At the a mean-field microkinetic model on optB88-vdW//rev-vdW-DF2 (worse than guessing on published processes) level, thermal ALD of Rh on Rh(211) from [RhCl(CO)2]2, then N2H4 (doses: 10 Pa for 2 s then 100 Pa for 10 s, with 5 s purges) (remark: this model missed its lab check; every site acts as a step edge in the model; the model has no sink for the precursor's carbon, so any that stays limits growth; self-limited growth) shows a net Rh GPC at 200 °C of 4.9 atoms/nm².